Q: What does r²SCAN+rVV10 give for the cesium yttrium zinc telluride CsYZnTe<sub>3</sub> (Cmcm)?
A: The hull distance is 0.0 meV per atom, the crystal binding energy relative to isolated atoms is 3.70 eV/atom, the density is 5.21 g/cc and the heat of formation with spin-orbit effects included is -1.306 eV/atom.
In the lab, it shows a density of 5.229 g/cm³ (orthorhombic, 153 K, X-ray density).

Q: What does r²SCAN + spin-orbit coupling give for the potassium magnesium antimonide KMgSb (P4/nmm)?
A: The intrinsic carrier conc. (T = 900 K) is 4.3e+15 per cm³.

Q: What does r2SCAN meta-GGA give for hexagonal WSi2 (P6222)?
A: The NLO coefficient d<sub>powder</sub> is 0.00 pm/V and the largest nonlinear optical coefficient d with fundamental and second harmonic polarised in the same direction is 0.00 pm/V.

Q: What does HSE06 + spin-orbit coupling give for holes in sillimanite (Al<sub>2</sub>SiO<sub>5</sub>)?
A: The maximum power factor per unit relaxation time (PF/τ) at 300 K is 15 ×10¹⁰ W/(m K² s), the maximum power factor per unit relaxation time (PF/τ) at 600 K is 23 ×10¹⁰ W/(m K² s) and the maximum power factor per unit relaxation time (PF/τ) at 900 K is 24 ×10¹⁰ W/(m K² s).

Task: estimate the HSE06 + spin-orbit coupling result for electrons in the conduction band of RhNb<sub>3</sub>(PO<sub>4</sub>)<sub>6</sub> (R3) (remark: The electrons are so heavy that they may hop rather than move in bands, which the calculation assumes).
Answer: Seebeck coefficient S at T = 600 K and doping concentration 1e+18 cm⁻³ -770 μV K⁻¹, Seebeck coefficient S at T = 600 K and doping concentration 1e+19 cm⁻³ -571 μV K⁻¹, Seebeck coefficient S at T = 600 K and doping concentration 1e+20 cm⁻³ -372 μV K⁻¹ and Seebeck coefficient S at T = 600 K and doping concentration 1e+21 cm⁻³ -172 μV K⁻¹

Task: estimate the r2SCAN meta-GGA result for beta-LiUO2(AsO4) (P-1).
Answer: mean LO phonon frequency ω<sub>LO</sub> 63 meV

Task: estimate the HSE06 + spin-orbit coupling result for electrons in the conduction band of Na<sub>2</sub>ZnGeO<sub>4</sub> (Pc).
Answer: Seebeck coefficient S at T = 900 K and doping concentration 1e+18 cm⁻³ -515 μV K⁻¹, Seebeck coefficient S at T = 900 K and doping concentration 1e+19 cm⁻³ -319 μV K⁻¹ and Seebeck coefficient S at T = 900 K and doping concentration 1e+20 cm⁻³ -141 μV K⁻¹

Q: What does r2SCAN meta-GGA give for Cu<sub>3</sub>(AsO<sub>4</sub>)<sub>2</sub> (copper(II) arsenate) (P-1)?
A: The root-mean-square displacement of oxygen atoms along a at 298 K is 0.094 Å, the b-axis RMS displacement of O at 298 K is 0.104 Å and the rms displacement of O along c at 298 K is 0.099 Å.

Task: estimate the r2SCAN meta-GGA result for Sr3Al2P4 (C2/c).
Answer: mean Sr on-site force constant 73 N/m, mean Al on-site force constant 151 N/m and mean P on-site force constant 127 N/m

Q: What does r2SCAN meta-GGA give for rosiaite-type lead metaantimonate?
A: The maximum phonon wavenumber is 674 1/cm, the ω<sub>LO</sub>,max at Γ is 674 1/cm, the average phonon wavenumber is 360 1/cm, the equivalent Debye temperature for the first phonon frequency moment is 691 K, the maximum phonon gap width Δω<sub>max</sub> is 96 1/cm and the E<sub>ZPE</sub> is 67.0 meV per atom.

Task: estimate the r2SCAN meta-GGA result for Zn<sub>4</sub>TeSe<sub>2</sub>S (I-42m).
Answer: dω_max/dP 8.7 cm-1/GPa, Grüneisen parameter of the highest-frequency mode 1.89, minimum mode Grüneisen parameter γ<sub>min</sub> (ω ≥ 50 cm-1) -0.9 and volumetric elastic modulus 64 GPa

Q: What does r²SCAN+U and HSE06 give for NiMn2SnO6 (P1)?
A: The highest polar LO phonon frequency is 722 1/cm.